crystal; system; method; result
h-BN-like GaN with 4.17% Er substitution on the cation sublattice, layers constrained to be planar; zero pressure, one Ga46Er2N48 SQS; r2SCAN+rVV10; "mean net Bader charge of Ga 1.70 e; mean net Bader charge of Er 1.93 e; mean net Bader charge of N -1.71 e"
w-GaN:Sc with Sc at 8.33% of cation sites; (0001) thin film under -1% biaxial strain, one quasirandom Ga44Sc4N48 supercell; r2SCAN+rVV10; "mean net Bader charge of Ga 1.66 e; mean net Bader charge of Sc 1.89 e; mean net Bader charge of N -1.68 e"
rock salt Ga0.75Sc0.25N with compensating vacancies on 2.08% of the cation sites and compensating vacancies on 2.08% of the N sites; zero pressure, one Ga35Sc12N47 SQS; r2SCAN+rVV10; "mean net Bader charge of Ga 1.70 e; mean net Bader charge of Sc 1.93 e; mean net Bader charge of N -1.75 e"
wurtzite-structure GaN containing 8.33 at.% calcium and 8.33 at.% zirconium relative to total cations; zero pressure, one Ga40Ca4Zr4N48 SQS; r2SCAN+rVV10; "mean net Bader charge of Ga 1.65 e; mean net Bader charge of Ca 1.46 e; mean net Bader charge of Zr 2.31 e; mean net Bader charge of N -1.69 e"
h-BN-like GaN with 33.3% In substitution on the cation sublattice, layers constrained to be planar; +3% biaxial strain relative to the wurtzite phase's (0001) plane, one Ga32In16N48 SQS cell; r2SCAN+rVV10; "mean net Bader charge of Ga 1.68 e; mean net Bader charge of In 1.63 e; mean net Bader charge of N -1.66 e"
Er-doped zinc-blende GaN (41.7% of cations replaced); zero pressure, one Ga28Er20N48 SQS; r2SCAN+rVV10; "mean net Bader charge of Ga 1.59 e; mean net Bader charge of Er 1.89 e; mean net Bader charge of N -1.72 e"
rock salt GaN with compensating vacancies on 4.17% of the cation sites and compensating vacancies on 4.17% of the N sites; stress-free, Ga46N46 cell; r2SCAN+rVV10; "mean net Bader charge of Ga 1.73 e; mean net Bader charge of N -1.73 e"
rock salt-type Ga0.75Sc0.25N:In (8.33% of cations); zero pressure, one Ga32Sc12In4N48 SQS; r2SCAN+rVV10; "mean net Bader charge of Ga 1.71 e; mean net Bader charge of Sc 1.93 e; mean net Bader charge of In 1.69 e; mean net Bader charge of N -1.76 e"
h-BN-like GaN with 16.7% Y substitution on the cation sublattice, layers constrained to be planar; +2% biaxial strain relative to the wurtzite phase's (0001) plane, one Ga40Y8N48 SQS cell; r2SCAN+rVV10; "mean net Bader charge of Ga 1.66 e; mean net Bader charge of Y 1.99 e; mean net Bader charge of N -1.72 e"
w-GaN:Sc with Sc at 16.7% of cation sites; (0001) thin film under -2% biaxial strain, one quasirandom Ga40Sc8N48 supercell; r2SCAN+rVV10; "mean net Bader charge of Ga 1.66 e; mean net Bader charge of Sc 1.89 e; mean net Bader charge of N -1.70 e"
wurtzite-structure GaN containing 4.17 at.% beryllium and 4.17 at.% tin relative to total cations; zero pressure, one Ga44Be2Sn2N48 SQS; r2SCAN+rVV10; "mean net Bader charge of Ga 1.66 e; mean net Bader charge of Be 1.73 e; mean net Bader charge of Sn 2.04 e; mean net Bader charge of N -1.68 e"
rock salt-type Al0.67Sc0.33N:Ga (50% of cations); zero pressure, one Ga24Sc16Al8N48 SQS; r2SCAN+rVV10; "mean net Bader charge of Ga 1.71 e; mean net Bader charge of Sc 1.91 e; mean net Bader charge of Al 2.52 e; mean net Bader charge of N -1.91 e"
w-GaN:Sc with Sc at 25% of cation sites; (0001) thin film under +2% biaxial strain, one quasirandom Ga36Sc12N48 supercell; r2SCAN+rVV10; "mean net Bader charge of Ga 1.64 e; mean net Bader charge of Sc 1.91 e; mean net Bader charge of N -1.71 e"
w-GaN:Sc with Sc at 41.7% of cation sites; zero pressure, one Ga28Sc20N48 SQS; r2SCAN+rVV10; "mean net Bader charge of Ga 1.64 e; mean net Bader charge of Sc 1.89 e; mean net Bader charge of N -1.74 e"
wurtzite-structure GaN containing 12.5 at.% zinc and 12.5 at.% tin relative to total cations; zero pressure, one Ga36Zn6Sn6N48 SQS; r2SCAN+rVV10; "mean net Bader charge of Ga 1.66 e; mean net Bader charge of Sn 2.03 e; mean net Bader charge of Zn 1.12 e; mean net Bader charge of N -1.64 e"
rock salt Ga0.75Sc0.25N with compensating vacancies on 4.17% of the cation sites and compensating vacancies on 4.17% of the N sites; stress-free, one quasi-random Ga34Sc12N46 cell; r2SCAN+rVV10; "mean net Bader charge of Ga 1.68 e; mean net Bader charge of Sc 1.93 e; mean net Bader charge of N -1.74 e"
rocksalt-structured GaN with 4.17% of its cation sites taken by Mg and 4.17% by Hf; zero pressure, one Ga44Mg2Hf2N48 SQS; r2SCAN+rVV10; "mean net Bader charge of Ga 1.75 e; mean net Bader charge of Hf 2.46 e; mean net Bader charge of Mg 1.72 e; mean net Bader charge of N -1.78 e"
non-polar orthorhombic (Pbcn) Hf0.5Zr0.5O2 with Ga on 3.12% of the cation sites and Ta on 3.12% of the cation sites; stress-free, one quasi-random Hf15Zr15GaTaO64 cell; r2SCAN+rVV10; "mean net Bader charge of Ga 2.04 e; mean net Bader charge of Hf 2.74 e; mean net Bader charge of Zr 2.70 e; mean net Bader charge of Ta 3.06 e; mean net Bader charge of O -1.35 e"
In-doped zinc-blende Ga0.75Sc0.25N (4.17% of cations replaced); zero pressure, one Ga34Sc12In2N48 SQS; r2SCAN+rVV10; "mean net Bader charge of Ga 1.63 e; mean net Bader charge of Sc 1.88 e; mean net Bader charge of In 1.51 e; mean net Bader charge of N -1.69 e"
w-GaN:Sc with Sc at 8.33% of cation sites; zero pressure, one Ga44Sc4N48 SQS; r2SCAN+rVV10; "mean net Bader charge of Ga 1.66 e; mean net Bader charge of Sc 1.90 e; mean net Bader charge of N -1.68 e"
layered hexagonal (held flat) GaN with B on 4.17% of the cation sites; clamped to the wurtzite phase's (0001) plane at +2% biaxial strain, one quasi-random Ga46B2N48 cell; r2SCAN+rVV10; "mean net Bader charge of Ga 1.70 e; mean net Bader charge of B 2.27 e; mean net Bader charge of N -1.72 e"
wurtzite-structure GaN containing 16.7 at.% magnesium and 8.33 at.% niobium relative to total cations; zero pressure, one Ga36Mg8Nb4N48 SQS; r2SCAN+rVV10; "mean net Bader charge of Ga 1.65 e; mean net Bader charge of Mg 1.70 e; mean net Bader charge of Nb 2.36 e; mean net Bader charge of N -1.72 e"
GaN, layered hexagonal, buckling suppressed by constraint, cation-site dopants Zn (16.7%) and Ti (16.7%); zero pressure, one Ga32Zn8Ti8N48 SQS; r2SCAN+rVV10; "mean net Bader charge of Ga 1.70 e; mean net Bader charge of Zn 1.15 e; mean net Bader charge of Ti 2.06 e; mean net Bader charge of N -1.67 e"
zinc blende GaN with B on 25% of the cation sites; stress-free, one quasi-random Ga36B12N48 cell; r2SCAN+rVV10; "mean net Bader charge of Ga 1.65 e; mean net Bader charge of B 2.20 e; mean net Bader charge of N -1.78 e"